DFT results

When the (N<sub>O</sub>–H<sub>i</sub>) defect complex in hexagonal lanthanum sesquioxide (#164) (charge +1, spin 1/2, on the O site with 6 La at a mean 2.73 Å, about C1 symmetry, nucleus: La with 6 O at 2.32 to 2.76 Å and 1 N at 2.80 Å, 2.8 Å from the atom with the most spin) is calculated with r²SCAN on HSE06 geometries (remark: this charge is never the stable one; the isotropic part lacks core polarization), the A<sub>iso</sub>(¹³⁹La) is -17.9 MHz and the b(¹³⁹La) (A∥ = a<sub>iso</sub> + 2b) is -1.24 MHz.